Calculated properties

r2SCAN run on C (Fd-3m, cubic), +4.5% uniaxial deformation along [001], cell otherwise fixed finished: strain energy per atom = 37.54 meV per atom, σ (uniaxial, tension positive) = 46.96 GPa
rigid-ion Morse (force field) run on ilmenite-type TiNiO3, (0001) biaxial strain, ε∥ = +2.4%, ε⊥ = 0 finished: strain energy per atom = 16.54 meV per atom, mean in-plane stress σ∥ (positive = tensile) = 10.07 GPa
PET-OMAD-S (machine-learned potential) run on InAlAsP (Pmm2), +2% uniaxial strain along [100] finished: strain energy per atom = 2.491 meV per atom, σ (uniaxial, tension positive) = 1.683 GPa
MACE-MPA-0+D3(BJ) (machine-learned potential) run on PaYO4 (I4_1/amd, tetragonal), biaxial ε∥ = +3%, (001) plane finished: strain energy per atom = 29.91 meV per atom, mean in-plane stress σ∥ (positive = tensile) = 11.90 GPa
MACE-MPA-0 (machine-learned potential) run on ordered Hf0.25Zr0.25Ti0.5O2 (I-4, tetragonal), biaxial ε∥ = -1.2%, (001) plane finished: strain energy per atom = 4.297 meV per atom, mean in-plane stress σ∥ (positive = tensile) = -5.275 GPa
MACE-MPA-0 (machine-learned potential) run on TiAl3O6 (R3), +2.25% biaxial strain in the (0001) plane, other dimensions held finished: strain energy per atom = 15.73 meV per atom, mean in-plane stress σ∥ (positive = tensile) = 11.61 GPa
PBEsol run on CdPbS2O6 (Pm, monoclinic), +1% uniaxial deformation along [001] finished: strain energy per atom = 0.080 meV per atom, σ (uniaxial, tension positive) = 0.381 GPa
rigid-ion Morse (force field) run on Sc2O3 (R3m), -1% uniaxial strain along [1-100] finished: strain energy per atom = 0.404 meV per atom, σ (uniaxial, tension positive) = -1.035 GPa
SevenNet-0 (machine-learned potential) run on ordered In0.5GaAl0.5O3 (R3, rhombohedral), (0001) biaxial strain, ε∥ = +3%, ε⊥ = 0 finished: strain energy per atom = 26.34 meV per atom, mean in-plane stress σ∥ (positive = tensile) = 12.69 GPa
PET-OMat-S (machine-learned potential) run on cubic AlP, biaxial ε∥ = -3%, (110) plane finished: strain energy per atom = 20.03 meV per atom, mean in-plane stress σ∥ (positive = tensile) = -5.218 GPa
PET-OMat-S (machine-learned potential) run on Sn2CdO5 (Cmcm, orthorhombic), biaxial ε∥ = -1.5%, (001) plane finished: strain energy per atom = 4.795 meV per atom, mean in-plane stress σ∥ (positive = tensile) = -3.518 GPa
r2SCAN run on HgZnS2 (P63mc), +1.6% uniaxial strain along [11-20] finished: strain energy per atom = 1.034 meV per atom, σ (uniaxial, tension positive) = 0.912 GPa
LDA run on thortveitite-type In2Si2O7, biaxial ε∥ = -3%, (100) plane finished: strain energy per atom = 15.89 meV per atom, mean in-plane stress σ∥ (positive = tensile) = -7.157 GPa
PET-OMAD-S+D3(BJ) (machine-learned potential) run on ordered In0.25Ga0.75Te0.125Se0.875 (P3m1, trigonal), shear strain of +3.6% between the [1-100] and [0001] directions finished: strain energy per atom = 1.166 meV per atom, shear stress = 0.372 GPa
MACE-MPA-0 (machine-learned potential) run on ordered Sn0.5Ge0.5Sb2Te4 (C2/m, monoclinic), biaxial ε∥ = -0.8%, (100) plane finished: strain energy per atom = 0.510 meV per atom, mean in-plane stress σ∥ (positive = tensile) = -0.321 GPa
PBEsol run on Li2TiO3 (Immm), +3.38% shear strain between [001] and [100] finished: strain energy per atom = 1.231 meV per atom, shear stress = 1.348 GPa